| crystal | space group | case | method | remark | result |
|---|---|---|---|---|---|
| orthorhombic Al2 Ga1 P1 Sb2(100) surface | Imm2 | 10.5 Å thin film | DFT-HSE06 | - | ⟨d_NN⟩ 2.453 Å; slab thickness d between the centres of the outermost atoms 9.043 Å; shortest interatomic distance d_min 2.313 Å |
| orthorhombic Co2 Si1(110) surface | Pnma | 8.8 Å thin film | DFT-r2SCAN | - | ⟨d_NN⟩ 2.287 Å; slab thickness d between the centres of the outermost atoms 8.311 Å; shortest interatomic distance d_min 2.239 Å |
| La2IrPd | P21/m | (010) surface, 8.7 Å film | DFT-PBEsol | - | ⟨d_NN⟩ 2.809 Å; slab thickness d between the centres of the outermost atoms 6.492 Å; shortest interatomic distance d_min 2.726 Å |
| tetragonal F1 Se2 Sr1 Y1(100) surface | P4/nmm | 8.1 Å thin film | DFT-PBEsol | - | ⟨d_NN⟩ 2.561 Å; slab thickness d between the centres of the outermost atoms 6.529 Å; shortest interatomic distance d_min 2.306 Å |
| triclinic Cl6 Hg1 K2 Mn1(110) surface | P-1 | 3.6 Å thin film | DFT-HSE06 | not the ground state | ⟨d_NN⟩ 2.521 Å; slab thickness d between the centres of the outermost atoms 2.347 Å; shortest interatomic distance d_min 2.317 Å |
| Rb2CdO2 | Pbcn | (001) surface, 9.4 Å film | DFT-r2SCAN | - | ⟨d_NN⟩ 2.367 Å; slab thickness d between the centres of the outermost atoms 8.824 Å; shortest interatomic distance d_min 2.029 Å |
| hexagonal In1 Rh1 U1(10-10) surface | P-62m | 18.5 Å thin film | DFT-PBEsol | - | ⟨d_NN⟩ 2.754 Å; slab thickness d between the centres of the outermost atoms 16.88 Å; shortest interatomic distance d_min 2.659 Å |
| rhombohedral La1 P1 S1 Zn1(11-20) surface | R-3m | 10.8 Å thin film | DFT-HSE06 | - | ⟨d_NN⟩ 2.553 Å; slab thickness d between the centres of the outermost atoms 9.715 Å; shortest interatomic distance d_min 2.356 Å |
| Sc4Pt2CuZn | R-3m | (11-20) surface, 9.2 Å film | DFT-r2SCAN | - | ⟨d_NN⟩ 2.702 Å; slab thickness d between the centres of the outermost atoms 7.154 Å; shortest interatomic distance d_min 2.610 Å |
| trigonal F6 Li2 Te1(11-20) surface | P-31m | 10.1 Å thin film | DFT-PBEsol | - | ⟨d_NN⟩ 1.882 Å; slab thickness d between the centres of the outermost atoms 9.957 Å; shortest interatomic distance d_min 1.695 Å |
| tetragonal Hf1 N4 Nb1 Zr2(110) surface | P4/mmm | 4.5 Å thin film | DFT-r2SCAN | - | ⟨d_NN⟩ 2.181 Å; slab thickness d between the centres of the outermost atoms 2.734 Å; shortest interatomic distance d_min 2.119 Å |
| Hf2Ni4ZnGa | - | (10-10) film, about 10 Å thick, with Pd for the outermost Ni | DFT-PBEsol | - | ⟨d_NN⟩ 2.463 Å; vertical height h between the lowest and highest atoms 9.670 Å; substituent–host nearest-neighbor distance in the film 2.465 Å |
| orthorhombic Co2 Ni3 Pd2(110) surface | Imm2 | 10.4 Å thin film | DFT-r2SCAN | - | ⟨d_NN⟩ 2.461 Å; slab thickness d between the centres of the outermost atoms 8.615 Å; shortest interatomic distance d_min 2.382 Å |
| tetragonal Mo4 Rh5 Zn1(110) surface | P4/mmm | 3.9 Å thin film | DFT-r2SCAN | - | ⟨d_NN⟩ 2.536 Å; slab thickness d between the centres of the outermost atoms 2.358 Å; shortest interatomic distance d_min 2.478 Å |
| hexagonal C1 Nb1 Ru1 Zr1(11-20) surface | P-6m2 | 4.7 Å thin film | DFT-r2SCAN | - | ⟨d_NN⟩ 2.252 Å; slab thickness d between the centres of the outermost atoms 3.179 Å; shortest interatomic distance d_min 2.068 Å |
| low-cristobalite AlPO4 | C2221 | (110) surface, 10.2 Å film | DFT-r2SCAN | doubtful | ⟨d_NN⟩ 1.565 Å; slab thickness d between the centres of the outermost atoms 6.693 Å; shortest interatomic distance d_min 1.506 Å |
| rhombohedral Co3 Cu2(10-11) surface | R-3m | 6.4 Å thin film | DFT-r2SCAN | - | ⟨d_NN⟩ 2.414 Å; slab thickness d between the centres of the outermost atoms 5.746 Å; shortest interatomic distance d_min 2.368 Å |
| Au2AgZn4 | R-3m | (10-11) surface, 3.7 Å film | DFT-r2SCAN | - | ⟨d_NN⟩ 2.531 Å; slab thickness d between the centres of the outermost atoms 2.972 Å; shortest interatomic distance d_min 2.483 Å |
| Ag1 Au4 Pd4 | - | thin film exposing the (100) face, ≈8-Å-thick layer with the outermost Au substituted by Ni, indices in the ordered crystal's lattice basis | DFT-PBEsol | - | ⟨d_NN⟩ 2.547 Å; vertical height h between the lowest and highest atoms 6.671 Å; substituent–host nearest-neighbor distance in the film 2.486 Å |
| tetragonal Al1 Ge2 Pd7(100) surface | I4/mmm | 8.0 Å thin film | DFT-r2SCAN | - | ⟨d_NN⟩ 2.503 Å; slab thickness d between the centres of the outermost atoms 6.401 Å; shortest interatomic distance d_min 2.456 Å |
| tetragonal Ba2 Br1 In1 O3(100) surface | P4/nmm | 10.6 Å thin film | DFT-HSE06 | - | ⟨d_NN⟩ 2.432 Å; slab thickness d between the centres of the outermost atoms 9.092 Å; shortest interatomic distance d_min 2.045 Å |
| rhombohedral Hf3 N4 Nb1(11-20) surface | R-3m | 7.9 Å thin film | DFT-r2SCAN | - | ⟨d_NN⟩ 2.136 Å; slab thickness d between the centres of the outermost atoms 6.545 Å; shortest interatomic distance d_min 2.061 Å |
| hexagonal Br3 Ni1 Rb1(10-10) surface | P63/mmc | 12.5 Å thin film | DFT-HSE06 | not the ground state | ⟨d_NN⟩ 2.763 Å; slab thickness d between the centres of the outermost atoms 10.51 Å; shortest interatomic distance d_min 2.534 Å |
| Pt3Zn2 | P4/mmm | (110) surface, 6.0 Å film | DFT-r2SCAN | - | ⟨d_NN⟩ 2.632 Å; slab thickness d between the centres of the outermost atoms 4.242 Å; shortest interatomic distance d_min 2.587 Å |